Relaxed structures from a DFT study of the reaction InMe3 → InMe2* + Me* (dissociative adsorption) on bare monoclinic ZrO2(-111)

They can include metastable forms, forms that only their symmetry keeps from distorting, and reference structures, such as a clean host or a free molecule. Many lattices were held, and may come from another functional. Learned potentials proposed many of the starting structures, and made any amorphous part.

A slab (3 C, 9 H, 1 In, 72 O and 36 Zr atoms), relaxed in r2SCAN+rVV10 with the first 36 atoms held:
121
Lattice="11.9703 0 0 -4.9808 11.1149 0 0 0 25" pbc="T T F"
O 8.003 3.232 6
O 2.352 6.937 6
O -3.298 10.642 6
O 10.682 0.442 6.446
O 5.031 4.147 6.446
O -0.619 7.852 6.446
O 4.436 0.532 6.537
O -1.214 4.237 6.537
O 5.106 7.942 6.537
O 8.232 0.659 6.927
Zr 9.528 2.347 6.899
O 2.582 4.364 6.927
Zr 3.877 6.052 6.899
O -3.069 8.069 6.927
Zr -1.773 9.757 6.899
O 1.8 2.027 7.142
O 8.12 5.732 7.142
O 2.47 9.437 7.142
Zr 3.832 2.599 7.155
Zr -1.819 6.304 7.155
Zr 4.501 10.009 7.155
Zr 6.307 0.128 7.431
Zr 0.589 0.353 7.428
Zr 0.657 3.833 7.431
Zr 6.909 4.058 7.428
Zr 6.976 7.538 7.431
Zr 1.258 7.763 7.428
O 5.876 2.143 7.948
O 0.226 5.848 7.948
O 6.546 9.553 7.948
O -0.562 2.257 8.149
O 5.758 5.962 8.149
O 0.108 9.667 8.149
O 8.593 3.098 8.498
O 2.943 6.803 8.498
O -2.708 10.508 8.498
O 3.767 2.934 9.142
O -1.882 6.643 9.139
O 4.453 10.363 9.136
O 6.683 0.221 9.517
O 1.043 3.919 9.516
O 7.36 7.623 9.516
O 0.245 0.298 9.743
O 6.558 4.002 9.73
O 0.909 7.709 9.741
Zr 5.537 2.069 10.05
Zr -0.111 5.778 10.051
Zr 6.216 9.477 10.052
O -1.397 4.173 10.216
O 4.928 7.876 10.214
O 4.257 0.464 10.269
Zr -0.271 2.288 10.292
Zr 6.039 5.988 10.291
Zr 0.377 9.704 10.33
Zr 8.617 3.603 10.517
Zr 2.971 7.301 10.498
Zr -2.683 11.002 10.538
O 9.742 1.72 10.596
O 4.079 5.426 10.585
O -1.589 9.125 10.57
Zr 8.455 0.135 10.739
Zr 2.793 3.828 10.765
Zr -2.859 7.53 10.758
O 2.465 9.303 11.026
O 1.783 1.88 11.085
O 8.087 5.58 11.07
O 7.295 1.978 11.298
O 1.65 5.697 11.302
O -4.006 9.392 11.315
O 4.575 2.972 11.663
O -1.091 6.657 11.662
O 5.231 10.347 11.668
O -0.26 2.778 12.314
O 6.035 6.443 12.329
O 0.365 10.014 12.368
O 8.892 3.626 12.664
O 3.253 7.389 12.664
O -2.403 11.04 12.732
O 8.115 0.028 12.831
O 2.451 3.767 12.85
O -3.239 7.424 12.837
Zr 2.073 9.202 13.23
Zr 1.422 1.832 13.384
Zr 7.669 2.039 13.378
Zr 7.755 5.515 13.373
Zr 2.019 5.773 13.388
Zr -3.62 9.446 13.396
Zr 4.507 3.314 13.645
Zr -1.159 6.996 13.65
Zr 5.177 10.713 13.649
O 0.203 0.147 13.676
O 6.548 3.848 13.698
O 0.898 7.548 13.727
O 5.744 1.518 13.892
Zr -1.193 3.543 13.91
O 0.107 5.209 13.869
Zr 5.141 7.22 13.934
O 6.378 8.93 13.868
Zr -0.587 11.019 14.117
O -1.764 8.946 14.221
O 9.547 1.632 14.263
O 3.294 1.822 14.336
O 3.895 5.375 14.279
O -2.349 5.438 14.363
O 3.92 9.201 14.518
O 0.315 2.645 14.815
O 6.66 6.356 14.82
O 1.222 10.103 14.819
C -1.124 10.864 16.313
In 2.585 9.667 16.405
H 1.256 7.327 16.523
H -2.192 11.03 16.514
H 2.996 6.966 16.625
H 9.124 0.798 16.698
H -0.842 9.894 16.739
H 4.399 0.543 16.85
H 7.406 1.179 16.912
C 2.201 7.629 16.981
C 8.193 0.461 17.158
H 2.125 7.51 18.062
H 8.317 0.436 18.241

A slab (3 C, 9 H, 1 In, 72 O and 36 Zr atoms), relaxed in r2SCAN+rVV10 with the first 36 atoms held:
121
Lattice="11.9703 0 0 -4.9808 11.1149 0 0 0 25" pbc="T T F"
O 8.003 3.232 6
O 2.352 6.937 6
O -3.298 10.642 6
O 10.682 0.442 6.446
O 5.031 4.147 6.446
O -0.619 7.852 6.446
O 4.436 0.532 6.537
O -1.214 4.237 6.537
O 5.106 7.942 6.537
O 8.232 0.659 6.927
Zr 9.528 2.347 6.899
O 2.582 4.364 6.927
Zr 3.877 6.052 6.899
O -3.069 8.069 6.927
Zr -1.773 9.757 6.899
O 1.8 2.027 7.142
O 8.12 5.732 7.142
O 2.47 9.437 7.142
Zr 3.832 2.599 7.155
Zr -1.819 6.304 7.155
Zr 4.501 10.009 7.155
Zr 6.307 0.128 7.431
Zr 0.589 0.353 7.428
Zr 0.657 3.833 7.431
Zr 6.909 4.058 7.428
Zr 6.976 7.538 7.431
Zr 1.258 7.763 7.428
O 5.876 2.143 7.948
O 0.226 5.848 7.948
O 6.546 9.553 7.948
O -0.562 2.257 8.149
O 5.758 5.962 8.149
O 0.108 9.667 8.149
O 8.593 3.098 8.498
O 2.943 6.803 8.498
O -2.708 10.508 8.498
O 3.779 2.952 9.143
O -1.87 6.672 9.139
O 4.435 10.376 9.134
O 6.697 0.215 9.516
O 1.047 3.924 9.514
O 7.36 7.621 9.518
O 0.246 0.309 9.741
O 6.562 4.004 9.744
O 0.914 7.715 9.736
Zr 5.554 2.06 10.051
Zr -0.112 5.777 10.051
Zr 6.184 9.498 10.084
O 4.248 0.473 10.205
O -1.405 4.186 10.179
O 4.914 7.863 10.188
Zr -0.273 2.297 10.29
Zr 6.044 6 10.288
Zr 0.389 9.714 10.271
Zr 8.617 3.613 10.516
Zr 2.976 7.296 10.501
Zr -2.688 11.014 10.518
O 9.75 1.743 10.622
O 4.083 5.423 10.606
O -1.557 9.133 10.603
Zr 8.51 0.12 10.802
Zr 2.8 3.823 10.761
Zr -2.858 7.541 10.753
O 1.779 1.89 11.079
O 8.093 5.607 11.068
O 2.431 9.3 11.072
O 7.304 1.971 11.314
O 1.647 5.686 11.306
O -3.997 9.39 11.298
O 4.565 2.933 11.68
O -1.1 6.635 11.677
O 5.193 10.308 11.659
O -0.237 2.875 12.296
O 6.051 6.48 12.324
O 0.412 10.222 12.32
O 8.881 3.678 12.649
O 3.262 7.383 12.659
O -2.376 11.04 12.666
O 8.13 0.052 12.936
O 2.465 3.761 12.867
O -3.203 7.47 12.864
Zr 2.126 9.211 13.239
Zr 1.419 1.85 13.364
Zr 7.67 2.082 13.383
Zr 7.752 5.541 13.364
Zr 2.025 5.775 13.382
Zr -3.662 9.482 13.371
O 0.204 0.181 13.525
O 0.878 7.598 13.598
Zr 4.501 3.293 13.659
O 6.525 3.868 13.68
Zr -1.155 7.023 13.654
O 5.747 1.515 13.914
Zr -1.194 3.576 13.905
Zr 5.146 7.248 13.935
O 6.374 8.94 13.866
Zr 5.181 10.785 13.926
Zr -0.543 10.957 13.901
O 0.124 5.277 13.959
O 9.545 1.777 14.275
O 3.891 5.373 14.277
O -1.754 9.081 14.282
O 3.302 1.731 14.359
O -2.344 5.468 14.355
O 3.813 9.148 14.516
O 0.324 2.654 14.794
O 6.657 6.36 14.817
O 1.043 10.026 14.838
C 5.702 10.732 16.173
H 6.784 10.929 16.221
H 8.262 1.384 16.277
In 2.606 9.858 16.393
H 1.838 7.281 16.525
H 5.558 9.761 16.671
H 10.23 0.397 16.795
H 6.544 1.19 16.754
C 7.563 0.829 16.907
H 3.507 7.397 17.133
C 2.516 7.856 17.163
H 7.856 0.98 17.947
H 2.147 7.812 18.189

A slab (3 C, 9 H, 1 In, 72 O and 36 Zr atoms), relaxed in r2SCAN+rVV10 with the first 36 atoms held:
121
Lattice="11.9703 0 0 -4.9808 11.1149 0 0 0 25" pbc="T T F"
O 8.003 3.232 6
O 2.352 6.937 6
O -3.298 10.642 6
O 10.682 0.442 6.446
O 5.032 4.147 6.446
O -0.619 7.852 6.446
O 4.436 0.532 6.537
O -1.214 4.237 6.537
O 5.106 7.942 6.537
O 8.232 0.659 6.926
Zr 9.528 2.347 6.899
O 2.582 4.364 6.926
Zr 3.877 6.052 6.899
O -3.069 8.069 6.926
Zr -1.773 9.757 6.899
O 1.8 2.027 7.142
O 8.12 5.732 7.142
O 2.47 9.437 7.142
Zr 3.832 2.599 7.155
Zr -1.819 6.304 7.155
Zr 4.501 10.009 7.155
Zr 6.307 0.128 7.431
Zr 0.589 0.353 7.428
Zr 0.657 3.833 7.431
Zr 6.909 4.058 7.428
Zr 6.976 7.538 7.431
Zr 1.258 7.762 7.428
O 5.876 2.143 7.948
O 0.226 5.848 7.948
O 6.546 9.553 7.948
O -0.562 2.257 8.149
O 5.758 5.962 8.149
O 0.108 9.667 8.149
O 8.593 3.098 8.498
O 2.943 6.803 8.498
O -2.708 10.508 8.498
O 3.787 2.979 9.142
O -1.871 6.679 9.139
O 4.446 10.395 9.131
O 6.698 0.216 9.514
O 1.057 3.926 9.512
O 7.363 7.625 9.505
O 0.233 0.31 9.738
O 6.569 4.021 9.734
O 0.923 7.727 9.744
Zr -0.106 5.782 10.041
Zr 5.543 2.073 10.05
O 4.903 7.884 10.136
Zr 6.222 9.475 10.055
O 4.251 0.473 10.178
O -1.398 4.179 10.159
Zr -0.267 2.298 10.298
Zr 6.04 6.007 10.286
Zr 0.38 9.728 10.311
Zr 8.626 3.633 10.511
Zr 2.973 7.322 10.51
Zr -2.702 11.009 10.508
O -1.547 9.134 10.605
Zr 8.453 0.138 10.741
O 9.76 1.729 10.663
O 4.101 5.434 10.656
Zr 2.802 3.821 10.77
Zr -2.863 7.569 10.772
O 1.804 1.891 11.066
O 8.106 5.62 11.067
O 2.419 9.319 11.117
O 7.307 1.993 11.286
O 1.656 5.692 11.304
O -4.007 9.391 11.28
O 4.575 2.904 11.684
O -1.086 6.629 11.661
O 5.146 10.264 11.652
O -0.154 2.936 12.281
O 6.121 6.683 12.271
O 0.411 10.3 12.37
O 8.983 3.692 12.642
O -2.354 11.015 12.598
O 3.285 7.379 12.651
O 8.111 0.106 12.876
O 2.504 3.77 12.881
O -3.173 7.507 12.882
O 0.138 0.245 13.245
Zr 7.758 2.129 13.348
O 6.547 3.961 13.326
Zr 7.801 5.612 13.331
Zr 2.128 9.269 13.34
Zr 1.489 1.816 13.364
Zr 2.077 5.786 13.367
Zr -3.612 9.552 13.488
Zr 4.586 3.392 13.65
Zr -1.093 6.985 13.63
O 0.942 7.613 13.649
Zr 5.187 10.77 13.604
Zr -1.12 3.577 13.884
Zr 5.171 7.324 13.886
O 0.189 5.263 13.962
O 6.433 9.052 14.004
Zr -0.719 10.846 13.962
O 3.484 1.738 14.208
O 9.63 1.718 14.215
O -1.56 8.963 14.153
O 3.964 5.388 14.254
O 3.955 9.191 14.342
O 6.065 1.792 14.446
O -2.304 5.456 14.354
O 0.386 2.611 14.788
O 6.665 6.366 14.775
O 1.019 10.151 14.887
C -3.066 10.76 15.49
H 1.388 0.549 15.817
H -3.62 9.914 15.949
H -2.12 10.741 16.055
In 6.446 0.607 16.304
H 3.911 10.597 16.478
H 9.122 1.247 16.589
C 8.503 0.41 16.909
H 3.909 1.532 16.877
C 4.683 1.048 17.474
H 4.271 0.143 17.926
H 8.536 0.33 17.997
H 4.978 1.725 18.28
